First-principles data

formula  symmetry  case  method  remark  energy released on relaxing charge state -1 from the equilibrium geometry of charge state -2 to its own [eV]  Huang–Rhys factor in charge state -1, starting from the geometry of charge state -2
diamond-cubic Ge  Fd-3m  Al on Ge's site next to Al on Ge's site, net spin 1 μB at charge -1 and 0 μB at charge -2  DD-r²SCAN  the pair isn't bound at some charges; from an extrapolated curve; such values missed their lab check  0.11  6.8